{"formula": "COOH* on hfac-precovered Rh(211) (1.7 hfac/nm²)", "case": "1.78 nm² cell, hfac: hexafluoroacetylacetonate", "xc": "rev-vdW-DF2", "remark": "the layer has a lower arrangement that the search missed; the search may have missed a lower arrangement of the layer", "minimum bond length from adsorbed-species oxygen to surface rhodium [angstrom]": 2.12, "minimum bond length from adsorbed-species carbon to surface rhodium [angstrom]": 1.97, "length of the longest O-C bond within the adsorbed species [angstrom]": 1.32, "O–H bond length in the adsorbate [angstrom]": 0.99}